At the transition-state theory on HSE06-D3(BJ)//r2SCAN+rVV10 level, the reaction Si-H* + Ru(PhEt)(Et-chd) → Si-Ru(PhEt)(Et-chd·H)* (Ru(PhEt)(Et-chd) = (1-ethyl-1,4-cyclohexadiene)(ethylbenzene)ruthenium) on α-cristobalite SiO2(101) with 4.9 Si-H per nm² (1.63 nm² cell, gas at 10 Pa) (remark: r2SCAN+rVV10 missed its lab check on sticking probabilities; a lower path may exist; with estimated vibrations) shows a log10 of the forward rate constant from the adsorbed state (s⁻¹) at 250 °C of -3.1. According to transition-state theory on ωB97M-V//r2SCAN+rVV10, the reaction O-H* + HfCp(NMe2)3 → O-Hf(NMe2)3* + CpH (HfCp(NMe2)3 = (cyclopentadienyl)tris(dimethylamido)hafnium) on hydroxylated m-HfO2(-111) (2.3 terminal OH/nm², 2.3 bridging OH/nm²) (1.31 nm² supercell, gas pressure 10 Pa) (remark: r2SCAN+rVV10 missed its lab check on sticking probabilities; a lower path may exist; with estimated vibrations) has a log10 of the forward rate constant from the adsorbed state (s⁻¹) at 250 °C of 5.0. At the transition-state theory on optB88-vdW//r2SCAN+rVV10 level, the reaction Hf(MeCp)2Me2 → Hf(MeCp)2Me* + Me* (Hf(MeCp)2Me2 = dimethylbis(methylcyclopentadienyl)hafnium) at a full inhibitor layer of aniline (bound by aniline → C6H6N* + ½ H2; 5.4 per nm²) on clean (111) surface of copper (1.48 nm² supercell, gas pressure 10 Pa) (remark: not checked against measurements; a higher saddle may lie on the way; a surface atom is drawn up, over an unknown barrier; from a constrained structure, not a true saddle; with estimated vibrations) shows a log10 of the forward rate constant from the adsorbed state (s⁻¹) at 250 °C of -13.7. According to transition-state theory on optB88-vdW//r2SCAN+rVV10, the reaction [C4H9S]* + Ta(NtBu)(NMe2)3 → NMe2* + [C4H9S]Ta(NtBu)(NMe2)2 (Ta(NtBu)(NMe2)3 = (tert-butylimido)tris(dimethylamido)tantalum) at a full inhibitor layer of butanethiol (bound by BuSH → C4H9S* + ½ H2; 6.1 per nm²), less one molecule per cell, on bare W(110) (1.48 nm² cell, gas at 10 Pa) (remark: not checked against measurements; from a constrained structure, not a true saddle; the reference layer relaxed to a lower form; with estimated vibrations) has a log10 of the forward rate constant from the adsorbed state (s⁻¹) at 250 °C of -50.1. According to transition-state theory on ωB97M-V//r2SCAN+rVV10, the reaction Ru(EtCp)* + H2 → RuH* + EtCpH on amorphous Al2O3 (7.2 OH per nm²) after chemisorption of (ethylcyclopentadienyl)(pyrrolyl)ruthenium as O-Ru(EtCp)* at O-H* sites with release of pyrrole (1.11 nm² supercell, gas pressure 10 Pa) (remark: not checked against measurements; from a constrained structure, not a true saddle; one patch of a glass that a learned potential made; the precursor's own reaction is doubtful; the reference surface relaxed to a lower form; the slab has a lower form; with estimated vibrations) has a log10 of the forward rate constant from the adsorbed state (s⁻¹) at 250 °C of 3.7. At the transition-state theory on optB88-vdW//r2SCAN+rVV10 level, the reaction O-[C6H11]* + Ru(EtCp)2 → O-Ru(EtCp)* + [C6H11]EtCp (Ru(EtCp)2 = bis(ethylcyclopentadienyl)ruthenium) at a full inhibitor layer of 3-hexyne (bound by hexyne + H* → C6H11*; 2.8 per nm²), less one molecule per cell, on model native oxide of Cu: Cu2O(100), bridging OH coverage 5.6 per nm² (1.43 nm² supercell, gas pressure 10 Pa) (remark: not checked against measurements; from a constrained structure, not a true saddle; with estimated vibrations) shows a log10 of the forward rate constant from the adsorbed state (s⁻¹) at 250 °C of -23.7. At the transition-state theory on rev-vdW-DF2//r2SCAN+rVV10 level, the reaction Ru(EtCp)2 → Ru(EtCp)* + EtCp* (opening one of the surface's Si-N bonds; Ru(EtCp)2 = bis(ethylcyclopentadienyl)ruthenium) on F/NH-terminated amorphous Si3N4 (4.3 F nm⁻², 4.3 NH nm⁻²) (1.16 nm² supercell, gas pressure 10 Pa) (remark: this method missed its lab check on sticking probabilities; crowded by its periodic images; its edge-sharing tetrahedra may be unusually reactive; one patch of a glass that a learned potential made; the slab has a lower form; with estimated vibrations) shows a log10 of the forward rate constant from the adsorbed state (s⁻¹) at 250 °C of -14.1. According to transition-state theory on rev-vdW-DF2//r2SCAN+rVV10, the reaction [C6H6N]* + CCTBA → [C6H6N]Co2(CO)5(C6H10)* + CO (CCTBA = dicobalt hexacarbonyl tert-butylacetylene) at a full inhibitor layer of aniline (bound by aniline → C6H6N* + ½ H2; 4.5 per nm²) on clean TiN(100) (1.78 nm² supercell, gas pressure 10 Pa) (remark: not checked against measurements; from a constrained structure, not a true saddle; with estimated vibrations) has a log10 of the forward rate constant from the adsorbed state (s⁻¹) at 250 °C of -44.9. According to transition-state theory on optB88-vdW//r2SCAN+rVV10, the reaction Hf(NMe2)4 → Hf(NMe2)3* + NMe2* (Hf(NMe2)4 = tetrakis(dimethylamido)hafnium) at a full inhibitor layer of butyltrihydroxysilane (bound by Si(nBu)(OH)3 → SiC4H11O3* + ½ H2; 5.1 per nm²), less one molecule per cell, on bare Ru(0001) (1.57 nm² cell, gas at 10 Pa) (remark: not checked against measurements; from a constrained structure, not a true saddle; the reference layer relaxed to a lower form; with estimated vibrations) has a log10 of the forward rate constant from the adsorbed state (s⁻¹) at 250 °C of -31.6. At the transition-state theory on HSE06-D3(BJ)//r2SCAN+rVV10 level, the reaction O-[C3H9Si]* + Hf(NMe2)4 → O-Hf(NMe2)3* + [C3H9Si]NMe2 (Hf(NMe2)4 = tetrakis(dimethylamido)hafnium) at a full inhibitor layer of (dimethylamino)trimethylsilane (bound by SiMe3(NMe2) + H* → SiC3H9* + C2H7N; 3.3 per nm²), less one molecule per cell, on Si0.5Ge0.5(100), with OH on each dimer's Si and H on its Ge, on alternate sides of the row (1.22 nm² cell, gas at 10 Pa) (remark: not checked against measurements; from a constrained structure, not a true saddle; one random arrangement of the alloy; with estimated vibrations) shows a log10 of the forward rate constant from the adsorbed state (s⁻¹) at 250 °C of -15.3. At the transition-state theory on ωB97M-V//r2SCAN+rVV10 level, the reaction O-H* + HfCl4 → O-HfCl3* + HCl at a full inhibitor layer of ethanol (bound by EtOH + OH* → C2H5O* + H2O; 3.4 per nm²) on amorphous MoO3 slab with a surface OH density of 4.1 per nm², modeling the native oxide on molybdenum (1.46 nm² supercell, gas pressure 10 Pa) (remark: not checked against measurements; from a constrained structure, not a true saddle; its electronic state is in doubt; one patch of a glass that a learned potential made; with estimated vibrations) shows a log10 of the forward rate constant from the adsorbed state (s⁻¹) at 250 °C of 3.2. According to transition-state theory on HSE06-D3(BJ)//r2SCAN+rVV10, the reaction O-H* + Mo(C6H6)2 → O-Mo(C6H6)(C6H6·H)* on a-TiO2 with a surface OH coverage of 4.1 per nm² (1.46 nm² supercell, gas pressure 10 Pa) (remark: r2SCAN+rVV10 missed its lab check on sticking probabilities; a lower path may exist; an electron probably moves on adsorption; one patch of a glass that a learned potential made; the adsorbed molecule is an ion; the path was followed in a higher electronic state; with estimated vibrations) has a log10 of the forward rate constant from the adsorbed state (s⁻¹) at 250 °C of -1.0.